| Crystal | Space group | Case | Functional | DOS within ~0.2 eV of E_F [states/eV per atom] |
|---|---|---|---|---|
| IrRu5 | P-62m | (10-10) surface, t_film = 16.2 Å | SCAN+rVV10 | 1.126 |